Calculated properties

crystal; symmetry; functional; ΔEf [eV atom⁻¹]
EuPt2In; P63/mmc; DFT-PBE; -0.77
MnFeO3(OH); Pm; r²SCAN+rVV10; -1.70